First-principles data

We ran RPBE on the Cu$_{3}$OTi$_{3}$ (111) surface (space group #227) and found that its adsorption energy of atomic hydrogen at the GGA-RPBE level is -0.85 eV.
We ran RPBE on the (0001) surface of Zr3ON (space group R-3) and found that its adsorption energy of atomic hydrogen at the GGA-RPBE level is -0.88 eV.
We ran RPBE on the PSn$_{3}$Zr$_{5}$ (10$\bar{1}$0) surface (space group #193) (slab: large) and found that its adsorption energy of atomic hydrogen at the GGA-RPBE level is -0.757 eV.
When the GeN$_{2}$Zr$_{4}$ (130) surface (space group #63) is calculated with RPBE, the adsorption energy of atomic hydrogen at the GGA-RPBE level is -1.25 eV.
When the Ga$_{8}$KMg$_{3}$ (0001) surface (space group #156) is calculated with RPBE (remark: relaxed again to a c axis 27% longer than its try's), the adsorption energy of atomic hydrogen at the GGA-RPBE level is 0.12 eV.
When AgCu$_{8}$ (space group #139) is calculated with RPBE (remark: relaxed again to a volume 8% larger than its try's), the adsorption energy of atomic hydrogen at the GGA-RPBE level is 0.04 eV and the ΔE_OH* (RPBE) is 0.13 eV.
We ran RPBE on the Ce$_{2}$Zn (10$\bar{1}$) surface (space group #15) and found that its adsorption energy of atomic hydrogen at the GGA-RPBE level is -0.34 eV.
We ran RPBE on the RhTa (101) surface (space group #123) and found that its adsorption energy of atomic hydrogen at the GGA-RPBE level is -0.74 eV.